## As₂Cu₂U in P-3m1, No. 164, (11-20) surface plane, 6.0 Å film
rVV10 results
remark: doubtful: it includes the strain energy of another functional's geometry
surface formation energy: 1.19 J m-2

## Al₆N₅P in P31m, No. 157, neutral N-on-Al antisite (site 2 of 3), 36-atom cell
PBE0 results
calculated largest gap near E_F: 2.696 eV
calculated gap between the highest occupied and lowest unoccupied levels: 2.696 eV

## CaLaRh2Sn4 in P-1
N12 results
mean density of states in a window of roughly ±0.4 eV centred on E_F: 0.461 states/eV per atom

## H₃Pu in P-3m1, No. 164, Hf replacing Pu, 1 in 12
SevenNet-0 (machine-learned potential) results
energy of substitution: 1.72 eV

## Co in P6/mmm, No. 191, (10-11) surface plane, 9.8 Å film
TM results
remark: doubtful: it includes the strain energy of another functional's geometry
surface formation energy: 2.75 J m-2
measured: Co (phase not stated): mean surface energy 2.282 J/m² (high temperature, printed temperature unit doubtful)

## Sr2AsI in R-3m, (11-20) surface, 9.1 Å film
EV93 results
E_vac − E_CBM: 2.08 eV

## Ca₂LaRh in Cmcm, No. 63, (110) surface plane, 7.5 Å film
r²SCAN results
mean nearest-neighbour (NN) spacing: 2.682 Å
geometric slab thickness excluding atomic radii: 6.950 Å
separation of the closest pair of atoms: 2.347 Å

## Ag₂GeHgS₂Te₂ in Fmm2, No. 42, neutral Ge-site vacancy, 32-atom cell, from the pure elements
PET-OMAD-S (machine-learned potential) results
E_f: 2.00 eV